| Formula | Space group | Case | Method | Remark | Result |
|---|---|---|---|---|---|
| Lu4NO3 | Pm-3m, #221 | - | r2SCAN meta-GGA | - | volume 12.8 Å³ per atom |
| magnesium aluminum selenide (MgAl2Se4) | - | Ge_Al in a sheet, 1 out of 8 | DFT (PBEsol) | doubtful: the moment doesn't fit the electron count, so bands are partly filled on this k-mesh | net spin magnetization integrated over the cell 0.556 Bohr magnetons; highest spin magnetic moment among all atomic sites 0.107 Bohr magnetons |
| CsIBr | Cm, #8 | - | HSE06 hybrid DFT | - | θD from elastic constants 59.08 K |
| strontium zirconium oxide (Sr6ZrO8) | Fm-3m, #225 | - | HSE06 hybrid DFT | - | calculated band gap 5.27 eV |
| intermetallic Ti3Ir2In3 | P-62m, #189 | Nb_Ti, 1 out of 9 | r²SCAN+SOC | - | D(E) averaged from about 0.4 eV below to about 0.4 eV above EF 0.476 states/eV per atom |
| TiNiSi-type LaPdSn | - | - | r2SCAN meta-GGA | - | D(E) averaged from about 0.4 eV below to about 0.4 eV above EF 0.661 states/eV per atom; Hill-averaged shear modulus GH 29.84 GPa; Young's modulus E in the Hill approximation 79.72 GPa; Poisson's ratio from the Hill-averaged bulk and shear moduli 0.336; longitudinal wave speed cL in a polycrystal 3.837 km s⁻¹; vt (polycrystal) 1.908 km s⁻¹ |
| Zr3NbAl12 | P4mm | neutral Zr vacancy (site 1 of 3), 64-atom cell, from the pure elements | r2SCAN meta-GGA | - | ΔEf 2.80 eV |
| La2YIn3Te6 | C2/m | (010) surface, 6.7 Å film | r2SCAN meta-GGA | - | conduction band minimum below the vacuum level 3.36 eV |
| La2AgSi2 | P4/mbm | - | r²SCAN+SOC | - | D(E) averaged from about 0.4 eV below to about 0.4 eV above EF 0.536 states/eV per atom |
| iridium magnesium cadmium silicide (Ir8Mg5CdSi2) | Amm2, #38 | - | HSE12s | - | D(E) averaged from about 0.4 eV below to about 0.4 eV above EF 0.229 states/eV per atom; energy of mixing ΔE_mix (reference states: Ir4Cd3Si and Ir4Mg3Si, both in space group I4/mmm) -11.27 meV/atom |
| intermetallic U4Pd3PtAu16 | P-43m, #215 | - | SevenNet-0 (machine-learned potential) | doubtful: the cell and its end members may not have kept one structure | energy of mixing ΔE_mix (reference states: UPdAu4 and UPtAu4, both in space group F-43m) -2.313 meV/atom |
| cadmium selenide (CdSe) | - | (10-10) thin film, slab thickness of about 11 Å | DFT (PBEsol) | - | conduction band minimum below the vacuum level 4.56 eV |
| aluminum selenide (Al2Se5) | Cc, #9 | - | r²SCAN+D3(BJ) | - | E_form -0.68 eV atom⁻¹ |
| intermetallic Sr5InGa5 | P-6m2, #187 | V_Ga^{0} (4-fold site), 33-atom simulation cell, with respect to the elemental phases | DFT-LDA | doubtful: it includes the strain energy of another functional's geometry | ΔEf 1.53 eV |
| SrPb3Cu2O4F4 | Amm2, #38 | - | r2SCAN meta-GGA | - | volume 14.9 Å³ per atom |
| Hg2Zn4SeTe5 | P3m1, #156 | O_i^{0}, 36-atom simulation cell, with respect to the elemental phases | MACE-MPA-0 (machine-learned potential) | doubtful | ΔEf -0.51 eV |
| intermetallic SrPd2In (10-10) surface | P63/mmc, #194 | film 11.9 angstroms in thickness | PET-OMAD-S (machine-learned potential) | - | E_surf 1.14 J m⁻² |
| gamma-LiFeO2 (001) surface | - | film 6.1 angstroms in thickness | r2SCAN meta-GGA | - | E_surf 0.95 J m⁻² |
| Ti4Nb4Si5Ge3 | Pm | neutral Ge vacancy (site 2 of 3), 32-atom cell | HSE06 hybrid DFT | - | D(E) averaged from about 0.4 eV below to about 0.4 eV above EF 0.470 states/eV per atom |
| VIn2AlO6 | R3 | - | DFT (PBEsol) | - | D(E) averaged from about 0.4 eV below to about 0.4 eV above EF 0.371 states/eV per atom; spin polarization near the Fermi level 97.03 %; highest spin magnetic moment among all atomic sites 1.562 Bohr magnetons |
| YAsO | Imm2 | (100) surface, 7.8 Å film | BLYP | - | WF 2.95 eV |
| intermetallic Mg2La3Au3Sn (010) surface | Amm2, #38 | film 6.5 angstroms in thickness | HISS | - | WF 2.91 eV |
| Sc3TaPt12 | P4/mmm | neutral Pt vacancy (site 1 of 5), 32-atom cell, from the pure elements | r²SCAN+D3(BJ) | - | ΔEf 2.52 eV |
| In4Al3As7 | Imm2 | - | r2SCAN meta-GGA | - | cell length a 4.183 angstrom; cell length b 29.42 angstrom; c-axis length 5.901 angstrom |